Calculated properties

Y2AsTe (space group R-3m) was studied in r²SCAN-L, where its volume equals 27 Å³/atom.
RhLiF4 (space group Cmmm) (+2.4% uniaxial deformation along [010], cell otherwise fixed) was studied in DFT (PBEsol) (remark: without LO-TO splitting), where its top optical phonon equals 559 cm-1.